Within r2SCAN with HSE06 band edges, the interface between crystalline Ta and amorphous HfO$_2$, with 2 interfacial O atoms per nm² (remark: a learned potential made the glass; doubtful) is found to have a hole barrier of 4.155 eV. Within r2SCAN+rVV10, the AlP(110)/AlAs(110) heterointerface (remark: this method missed its lab check) is found to have a conduction offset (film less substrate) of -0.46 eV. the interface between crystalline Pd$_3$Re and amorphous Al$_2$O$_3$, with 2 interfacial O atoms per nm² was studied in DFT-r2SCAN (remark: a learned potential made the glass), where its work function of the parted electrode equals 5.538 eV and its unrelaxed work of separation equals 1.722 J/m². Within r2SCAN+rVV10 with HSE06 band edges, the rhombohedral Ga$_2$O$_3$(0001)/InAs(111)A heterointerface is found to have a valence offset (film less substrate) of -3.36 eV and a conduction offset (film less substrate) of 0.98 eV. IrSi on Si(111), with segregated Al was studied in DFT-r2SCAN, where its interface energy equals 0.61 J/m². Within r2SCAN with HSE06 band edges, a MoNi$_4$/SiGe(110) stack (remark: this method failed its lab check) is found to have an electron barrier of 0.54 eV and a hole barrier of 0.49 eV. Within HSE06 + spin-orbit coupling, the In$_{0.6875}$Ga$_{0.3125}$As$_{0.5}$Sb$_{0.5}$/In$_{0.25}$Al$_{0.75}$As$_{0.3125}$Sb$_{0.6875}$ interface, (001) orientation, at the in-plane lattice constant of InAs is found to have an electron barrier from the first layer into the second of 0.984 eV, a hole barrier from the first layer into the second of 0.243 eV, a calculated first layer's gap of 0.209 eV and a calculated second layer's gap of 1.435 eV. Within DFT-HSE06, C incorporated on As or P sites at the In$_{0.5}$Ga$_{0.5}$As/InP(001) heterojunction interface (1.43×10¹⁴ cm⁻²) is found to have a segregation energy (from the interior of InP) of -0.26 eV, a segregation energy (from the interior of In0.5Ga0.5As) of 0.09 eV and a partition energy (inside In0.5Ga0.5As less inside InP) of -0.35 eV. Th(100) grown on Zr$_3$GeO$_8$(001) was studied in r2SCAN+rVV10, where its shortest distance across equals 2.37 Å and its interface dipole equals -0.93 eV. Within DFT-r2SCAN, Ni2B on ZnO(0001) is found to have an interface energy of 0.62 J/m². Within r2SCAN with HSE06 band edges, V2AlC on Ga2AsSb(110) (remark: this method failed its lab check) is found to have an electron barrier of 0.04 eV and a hole barrier of 0.37 eV. Within r2SCAN+rVV10, Pd$_4$Se(001) grown on YAg(110) is found to have a work of separation of 3.75 J/m², a shortest distance across of 2.57 Å and a contact potential of 1.38 eV.